Calculated properties

[PBEsol] Si: silicon with 1 P added and 3 Si removed, in charge state −1, structure d8ca18: E − E_start = -0.46 eV